- 4H-carborundum, F atom occupying a C lattice site next to a C-on-Si antisite, on a hexagonal Si lattice site and a quasi-cubic C lattice site, total spin moment 1 μB in the 0 charge state and 0 μB in the -1 charge state: HISS (remark: from an extrapolated curve; such barriers missed their lab check, and real ones can be far lower) classical hole capture barrier at charge -1 from the configuration coordinate diagram 1.68 eV